Computed values

CoIrPt2Cu2 [Cm] (2 + 2 superlattice) was studied in MACE-MPA-0 (machine-learned potential), where its bulk modulus K equals 210 GPa.
Mn2FeIr2CoAl2 [P-4m2] was studied in PET-OMat-S (machine-learned potential), where its bulk modulus K equals 197 GPa.
Ti4In [Immm] was studied in PET-OMat-S (machine-learned potential), where its bulk modulus K equals 99 GPa.
BaCa2Mg [P4mm] was studied in MACE-MPA-0 (machine-learned potential), where its bulk modulus K equals 17 GPa.
ordered Os4Al0.5Ga0.5 [P4/m] (1 + 1 superlattice) was studied in PET-MAD-S 1.6 (machine-learned potential), where its bulk modulus K equals 321 GPa.
LuKF4 [P4/mmm] was studied in SevenNet-l3i5 (machine-learned potential), where its bulk modulus K equals 69 GPa.
1T-PtSe2 was studied in rev-vdW-DF2, where its bulk modulus K equals 59 GPa.
Mg4ZnHgAs4 [P3m1] (1 + 1 superlattice) was studied in DFT-PBEsol, where its bulk modulus K equals 60 GPa.
MgAsP [C222] (2 + 2 superlattice) was studied in hybrid DFT (HSE06), where its bulk modulus K equals 46 GPa.
Mg2Ag3In [P-3m1] was studied in MACE-MPA-0 (machine-learned potential), where its bulk modulus K equals 60 GPa.
Ni2BC [Amm2] (1 + 1 superlattice) was studied in PET-OMat-S (machine-learned potential), where its bulk modulus K equals 214 GPa.
CoNi3Se2S2 [Cmm2] (1 + 1 superlattice) was studied in PET-OMat-S (machine-learned potential), where its bulk modulus K equals 39 GPa.